Computed values

At the r2SCAN meta-GGA level, Mg4In2N (I4_1/amd, tetragonal) shows a one-dimensional rms displacement of Mg atoms at 298 K of 0.102 Å, a one-dimensional rms displacement of In atoms at 298 K of 0.090 Å and a one-dimensional rms displacement of N atoms at 298 K of 0.082 Å.
At the r2SCAN+U level, MgV2O2F6 (P1, triclinic) (at 600 K) shows a median mean free path Λ of thermal energy carriers of 5.8 nm, a median phonon group velocity (heat-carrying modes) of 2.6 km/s and a median τph (heat carriers) of 2.0 ps.
At the r2SCAN meta-GGA level, MnThSe3 (Cmcm, orthorhombic) shows a phonon contribution to the Helmholtz free energy (T = 50 K) of 22 meV per atom, a phonon contribution to the Helmholtz free energy (T = 100 K) of 17 meV per atom, a phonon contribution to the Helmholtz free energy (T = 200 K) of -8 meV per atom, a phonon contribution to the Helmholtz free energy (T = 298 K) of -44 meV per atom, a phonon contribution to the Helmholtz free energy (T = 600 K) of -200 meV per atom and a phonon contribution to the Helmholtz free energy (T = 1000 K) of -466 meV per atom.
According to HSE06 + SOC, electron carriers in potassium dodecahydro-closo-dodecaborate (Fm-3, cubic) has a peak relaxation-time-normalized power factor at 300 K of 3.1 ×10¹⁰ W/(m K² s), a peak relaxation-time-normalized power factor at 600 K of 8.5 ×10¹⁰ W/(m K² s) and a peak relaxation-time-normalized power factor at 900 K of 15 ×10¹⁰ W/(m K² s).
At the r2SCAN+U level, brownmillerite Ca2Cr2O5 shows an rms displacement u_rms of Ca along [100] at T = 298 K of 0.073 Å, an rms vibrational amplitude of Ca in the b direction at 298 K of 0.080 Å, a √⟨u_c²⟩ of Ca at 298 K of 0.096 Å, an rms displacement u_rms of Cr along [100] at T = 298 K of 0.066 Å, an rms vibrational amplitude of Cr in the b direction at 298 K of 0.063 Å and a √⟨u_c²⟩ of Cr at 298 K of 0.066 Å.
According to r2SCAN meta-GGA, Ba3Si2B6O16 (P-1, triclinic) has an rms displacement u_rms of B along [100] at T = 298 K of 0.073 Å, an rms vibrational amplitude of B in the b direction at 298 K of 0.075 Å, a √⟨u_c²⟩ of B at 298 K of 0.071 Å, an rms displacement u_rms of O along [100] at T = 298 K of 0.085 Å, an rms vibrational amplitude of O in the b direction at 298 K of 0.092 Å and a √⟨u_c²⟩ of O at 298 K of 0.088 Å.
At the r2SCAN meta-GGA level, D019 WIr3 (P6_3/mmc, hexagonal) shows a phonon energy ħω below which 50% of the resistivity ρ(77 K) arises of 18 meV.
At the r2SCAN meta-GGA level, SmPdP (P6_3/mmc, hexagonal) shows a formation energy from the elements of -1.40 eV atom⁻¹.